Simulation summary

formula & symmetry & case & functional & remark & result \\
\hline
Zn2Cr3GaSe8 & R-3m & neutral Cr vacancy, 28-atom cell & r²SCAN+rVV10 & not the ground state; doubtful: the moment doesn't fit the electron count, so bands are partly filled on this k-mesh & cell spin magnetic moment 12.31 μB; largest single-site spin moment (m$_{max}$) 3.016 μB \\
Sn$_2$TiO$_4$ & P4$_2$/mbc & substitutional Ni on the Sn site, site fraction 1/8 & SCAN+rVV10 & - & cell spin magnetic moment 2 μB; largest single-site spin moment (m$_{max}$) 1.651 μB \\
Engel's salt (KMgH$_9$C$_2$O$_{10}$) & - & neutral O interstitial, supercell size: 46 atoms & MVS & - & cell spin magnetic moment 2 μB \\
LaNbO$_4$ & P2$_1$ & neutral La vacancy, supercell size: 24 atoms & r²SCAN & - & cell spin magnetic moment 3 μB; largest single-site spin moment (m$_{max}$) 0.749 μB \\
BaLaAgS$_3$ & Cmcm & substitutional Bi on the S site (5-fold site), site fraction 1/18 & optB88-vdW & - & cell spin magnetic moment 0.998 μB; largest single-site spin moment (m$_{max}$) 0.464 μB \\
trirutile-type MgTa$_2$O$_6$ & - & substitutional C on the O site (site 1 of 2), site fraction 1/24 & r²SCAN & - & cell spin magnetic moment 2 μB; largest single-site spin moment (m$_{max}$) 1.079 μB \\
Ba$_2$SrCaO$_4$ & P2/m & neutral Ca vacancy, supercell size: 32 atoms & r²SCAN+D4 & - & cell spin magnetic moment 2 μB; largest single-site spin moment (m$_{max}$) 0.416 μB \\
LiNbO3-type ZnGeO$_3$ & - & substitutional Re on the Ge site, site fraction 1/8 & r²SCAN+D3(BJ)-ATM & - & cell spin magnetic moment 3 μB \\
BaZnCr$_2$O$_8$ & R$\bar{3}$ & neutral O vacancy (2-fold site), supercell size: 36 atoms & r²SCAN+rVV10 & - & cell spin magnetic moment 2 μB; largest single-site spin moment (m$_{max}$) 1.444 μB \\
Ra$_2$IrNiO$_6$ & Fm$\bar{3}$m & neutral Ni interstitial, supercell size: 30 atoms & r²SCAN & - & cell spin magnetic moment 13 μB; largest single-site spin moment (m$_{max}$) 1.735 μB \\
ScCu2O4 & C2/c & Lu substituting for Sc, 1 in 4 & vdW-DF2 & - & cell spin magnetic moment 3.528 μB \\
B-Nb$_2$O$_5$ & - & substitutional Se on the Nb site, site fraction 1/8 & r²SCAN-L & - & cell spin magnetic moment 1 μB; largest single-site spin moment (m$_{max}$) 0.180 μB \\
Cs$_2$SeS$_2$ & Cmc2$_1$ & neutral Cs vacancy (site 1 of 2), supercell size: 40 atoms & LDA & - & cell spin magnetic moment 0.948 μB; largest single-site spin moment (m$_{max}$) 0.137 μB \\
InAl$_4$BAs$_6$ & P3m1 & substitutional Ge on the As site (site 4 of 6), site fraction 1/24 & r²SCAN & doubtful: the moment doesn't fit the electron count, so bands are partly filled on this k-mesh & cell spin magnetic moment 0.556 μB; largest single-site spin moment (m$_{max}$) 0.035 μB \\
CdAl$_2$SnO$_6$ & R3 & neutral Sn vacancy, supercell size: 40 atoms & GGA-PBEsol & - & cell spin magnetic moment 4 μB; largest single-site spin moment (m$_{max}$) 0.435 μB \\
fluorite-type AmO$_2$ & - & neutral O vacancy, supercell size: 24 atoms & r²SCAN & - & cell spin magnetic moment 42 μB; largest single-site spin moment (m$_{max}$) 5.531 μB \\